First-principles data

tetragonal NbTaSc2Sr4O12 (I4/mmm, tetragonal)
functional: MACE-MPA-0 (machine-learned potential)
remark: doubtful: the cell and its end members may not have kept one structure
energy of mixing from Sr2ScTaO6 and Sr2ScNbO6 in the P4/mmm structure: -0.272 meV/atom